{"formula": "triclinic C22H16N2O", "sg": "P1", "xc": "HSE", "calculated bandgap [eV]": 3.5}
{"formula": "orthorhombic Ir3Sc2Si5", "sg": "Ibam", "xc": "r²SCAN", "average QTAIM atomic volume of Sc [Å^3]": 11.2, "average QTAIM atomic volume of Ir [Å^3]": 25.0, "average QTAIM atomic volume of Si [Å^3]": 12.0}
{"formula": "monoclinic Cl6Co2Sr", "sg": "C2/c", "xc": "r²SCAN+U+rVV10", "average cobalt spin moment with its induced spin polarisation included [μB]": 3}
{"formula": "trigonal Br6Li2Np", "sg": "P-31c", "xc": "r²SCAN+rVV10", "net magnetic moment μ [μB per atom]": 0.0}